* C diffusion in bulk Ru: RPBE+D4 (remark: the same calculation in r2SCAN missed its lab check) migration barrier of the interstitial C 1.50 eV